First-principles data

WC gives orthorhombic Hf2ZrTiGe4O16 (space group Pmm2) (remark: doubtful: it includes the strain energy of another functional's geometry) an energy of formation of -2.48 eV per atom.

GGA-PBEsol predicts that Pd6AgGa2 (space group Fmmm) has an energy of formation of -0.41 eV per atom.

DFT-LDA predicts that tetragonal MoCo2Cu (space group I4/mmm) has a calculated band gap of 0.00 eV.

r²SCAN gives La6As2SbP3 (space group C2/m) an energy of formation of -1.77 eV per atom.

PBEsol+DMFT predicts that the neutral point defect V_O (site 4 of 4) in monoclinic NaLaNiWO6 (space group P21/m) (40 atoms per supercell) has a largest lasting moment of a d shell in the paramagnet of 1.868 μB and a largest instantaneous moment of a d shell of 1.917 μB.

GGA-PBEsol gives CaLaZn (space group I4mm) a lowest optical phonon at the zone centre (negative if imaginary) of 102.4 cm⁻¹.

GGA-PBEsol gives the neutral point defect V_H in monoclinic sodium hydroxide (space group P21/m) (24 atoms per supercell) a net spin moment of the cell of 1 μB and a largest spin moment on one atom of 0.711 μB.

AM05 predicts that the point defect Pb_Sc in zircon-type scandium vanadate (space group I41/amd) (with 25% lead) (remark: doubtful) has a net spin moment of the cell of 0.027 μB and a largest spin moment on one atom of 0.007 μB.